Within r²SCAN, MnGe in P63/mmc is found to have a theoretical density of 6.51 g/cc, a signed distance to the hull of all other phases (positive above) of 30 meV per atom, a cohesive energy per atom of 3.68 eV per atom and a N(E_F) of 0.27 per eV per atom.

Within r2SCAN+rVV10, spinel cadmium aluminum oxide is found to have an average volume per atom of 10.4 Å^3/atom.

Ba2FeCu3As4 in P42/mcm was studied in r²SCAN, where its magnetization M equals 0.34 μB per atom.

Within r2SCAN+rVV10, Rb3Sc8S12 in P2/m is found to have an E_f of -2.10 eV per atom.

Within r²SCAN, RbHf2TaN4 in P-6m2 is found to have a magnetization M of 0.00 μB per atom.

The (105) surface of NdCoOsSi2 in I-4m2 (no spin) was studied in r²SCAN, where its specific surface energy equals 1.86 J m-2.

Y2ThSiON4 in I4/mcm was studied in r²SCAN, where its computed energy gap equals 2.36 eV.

MgSc2O4 in P4_122 was studied in HSEsol, where its average volume per atom equals 11.5 Å^3/atom.